Simulation summary

Formula	Method	Remark	Interlayer binding energy per unit area [meV/Å²]	Vertical distance between the layers [Å]	Interface dipole potential step [eV]
vertical MoTeS/PtTe<sub>2</sub> heterostructure of monolayers	r2SCAN+rVV10	unreliable, as it has next to no gap	16.72	3.505	0.306
vertical GaSe/Bi<sub>2</sub>Se<sub>3</sub> heterostructure of monolayers	r2SCAN+rVV10	-	12.79	3.455	-0.084
vertical HfSSe/PdSe<sub>2</sub> heterostructure of monolayers	r2SCAN+rVV10	-	14.25	3.305	0.047
vertical ZrSSe/MoSTe heterostructure of monolayers	r2SCAN+rVV10	unreliable, as it has next to no gap	16.48	3.682	0.57